When ordered Sn0.5Ge0.5PtO4 (space group Immm) is calculated with AM05 (remark: doubtful: the cell and its end members may not have kept one structure), the mixing energy relative to SnPtO4 and GePtO4 in the Cmmm structure is 13.84 meV atom⁻¹.